Q: What does transition-state theory on r2SCAN+rVV10 give for the reaction C6H6N* + NH3 → aniline + NH2* at a full inhibitor layer of aniline (bound by aniline → C6H6N* + ½ H2; 2.7 per nm²) on bare W(110) (1.48 nm² cell, gas at 10 Pa) (remark: this method missed its lab check on layers' densities and losses; includes a rearrangement of the surface; the loss may only thin the layer)?
A: The log10(net TOF / s⁻¹) at 150 °C, without competing reactions is -13.1, the log10(net TOF / s⁻¹) at 250 °C, without competing reactions is -9.2, the log10(net TOF / s⁻¹) at 350 °C, without competing reactions is -6.5 and the log10(net TOF / s⁻¹) at 450 °C, without competing reactions is -4.6.